Computed values

At the r2SCAN level, Ni3BeSi2 (Pnma) shows a bulk modulus B of 179 GPa.
At the r2SCAN level, ZnBe4Se5 (I-4) shows a bulk modulus B of 76 GPa.
According to HSE06, La4Pt2ThTe8 (I-4) has a theoretical band gap of 1.07 eV.
According to r²SCAN+rVV10, TiO2 (Pm-3m) has a bulk modulus B of 149 GPa. As measured, TiO2 (rutile, P42/mnm) has a bulk modulus of 215.5 GPa (adiabatic, ultrasonic).
According to PBEsol, CrRuP (P-62m) has a density ρ of 8.05 g cm⁻³, an energy above the lowest-energy combination of other phases of 43 meV atom⁻¹ and a density of states at the Fermi energy of 0.48 per eV per atom.
According to the study of doping limits (r²SCAN+rVV10, against HSE06's band edges), Ga2GeSiSe2 (R3m) has a p-type Fermi level limit above E_v of -0.76 eV.
According to r²SCAN+D4, LaSbSe4 (P2_1/m) has a modulus of elasticity in shear of 30 GPa and an E-modulus of 77 GPa.
According to r2SCAN, NiPt2 (P-3m1) has a mean atomic volume of 14.2 Å³ per atom.